First-principles data

According to PET-OMat-S (machine-learned potential), Ge3 Ni1 Pt5 (space group Amm2) has a formation energy of -0.36 eV per atom.
At the HSE06 level, Cd2 Pb1 Rb2 Se4 (space group C2/m) shows a formation energy of -0.92 eV per atom.
At the HSE06 level, O1 Sr2 Te1 (space group Cmcm) shows a formation energy of -2.29 eV per atom.
At the PET-OMAD-S (machine-learned potential) level, ordered Hf0.125Ti0.875S (space group P-6m2) shows a formation energy of -1.65 eV per atom.
According to PBEsol, NiPdSi (space group P-62m) has a formation energy of -0.58 eV per atom.
At the optPBE-vdW level, RbKMoCl4Br2 (space group C2) (remark: doubtful: it includes the strain energy of another functional's geometry) shows a formation energy of -1.57 eV per atom.
At the MACE-MPA-0 (machine-learned potential) level, Cs2 Pb1 S4 Zn2 (space group C2/m) shows a formation energy of -0.89 eV per atom.
According to PET-OMAD-S (machine-learned potential), In8Ga4Sb5P7 (space group C2) has a formation energy of -0.14 eV per atom.
At the PBEsol level, Ag1 Cu9 (space group P4/mmm) shows a formation energy of 0.04 eV per atom.
At the PBEsol level, Ca1 In3 Sc2 (space group P4/mmm) shows a formation energy of -0.48 eV per atom.
At the LDA level, Mo1 W6 (space group Fmmm) (remark: doubtful: it includes the strain energy of another functional's geometry) shows a formation energy of 0.02 eV per atom.
At the rSCAN level, Ni4 Sc2 Si4 Zr1 (space group Immm) (remark: doubtful: it includes the strain energy of another functional's geometry) shows a formation energy of -0.89 eV per atom.
According to PBEsol, Ni2 Pt1 W1 (space group I-4m2) has a formation energy of -0.22 eV per atom.
According to SCAN+rVV10, MoPb3O8 (space group Immm) (remark: doubtful: it includes the strain energy of another functional's geometry) has a formation energy of -1.32 eV per atom.
According to HSE06, Ta4MoVC6 (space group C2/m) (remark: doubtful: it includes the strain energy of another functional's geometry) has a formation energy of -0.54 eV per atom.
At the LAK level, ordered Li2RhAl0.25Ga0.75 (space group P-43m) shows a formation energy of -0.49 eV per atom.
According to HSE06, Au2 Eu1 Ge2 Sr1 Zn4 (space group Amm2) has a formation energy of -0.50 eV per atom.
According to SevenNet-0+D3(BJ) (machine-learned potential), As1 Ga1 Si1 Te1 (space group P3m1) (remark: doubtful: it relaxed to a cell whose proportions differ from the given one's by over 8%) has a formation energy of -0.14 eV per atom.
Measurements on Cd1 Te1 (cubic, F-43m) find a formation enthalpy of -100.8 kJ/mol (298 K). According to PET-OMat-S+D3(BJ) (machine-learned potential), Cd1 Te1 (space group Pbca) (remark: doubtful: it relaxed to a cell whose proportions differ from the given one's by over 8%) has a formation energy of -0.30 eV per atom.
According to HSE06, At3 K1 Rb2 (space group P-3m1) has a formation energy of -1.74 eV per atom.
According to vdW-DF3-opt2, S1 Sc1 Se1 (space group C2/m) (remark: doubtful: it includes the strain energy of another functional's geometry) has a formation energy of -1.61 eV per atom.
According to PET-OMat-S (machine-learned potential), In1 Rh8 (space group I4/mmm) has a formation energy of -0.03 eV per atom.
At the SevenNet-l3i5 (machine-learned potential) level, In1 Rb1 S1 Se1 (space group P2/m) shows a formation energy of -0.85 eV per atom.
According to HSE06, Ag1 Cd2 S4 Tl1 (space group I-42m) has a formation energy of -0.47 eV per atom.
According to WC, ordered Mg0.4Zn0.6S0.6Te0.4 (space group R3m) (remark: doubtful: it includes the strain energy of another functional's geometry) has a formation energy of -0.81 eV per atom.
According to r²SCAN+SOC, Ga2 Ge4 La3 (space group C2/m) (remark: doubtful: it includes the strain energy of another functional's geometry) has a formation energy of -0.80 eV per atom.
According to AM05, ordered Sr2Mo0.5W0.5O4 (space group Cmmm) (remark: doubtful) has a formation energy of -2.63 eV per atom.
According to HSE06, ordered Mg0.2Cd0.8Te (space group R3m) has a formation energy of -0.69 eV per atom.
At the MACE-MPA-0 (machine-learned potential) level, Co1 Mn2 Ni1 (space group C2/m) shows a formation energy of -0.02 eV per atom.
According to MACE-MPA-0 (machine-learned potential), Ca1 Ge1 O6 Se1 (space group P312) has a formation energy of -1.75 eV per atom.
According to r2SCAN, Sc3 Y4 (space group I4/mmm) (remark: doubtful: it includes the strain energy of another functional's geometry) has a formation energy of 0.10 eV per atom.
At the r2SCAN level, ordered Hf0.5Ti1.5CN (space group P4mm) shows a formation energy of -1.48 eV per atom.